{"formula": "cubic ordered Ga0.75Al0.25P", "sg": "P-43m, no. 215", "case": "Gd_Ga defect, an ordered alloy", "xc": "DFT-HSE06", "shortest Gd–P bond length, q = 0 [Å]": 2.64, "off-center displacement of Gd (charge state 0) [Å]": 0.05}